At the r2SCAN+rVV10 level, Ce-doped polar orthorhombic HfO2 (Pca2₁) with Ce on 9.38% of cation sites (zero external stress, random alloy modelled by one Hf29Ce3O64 SQS) shows a theoretical density of 10.142 g/cm^3 and an effective frequency of the polar phonons of 298 1/cm.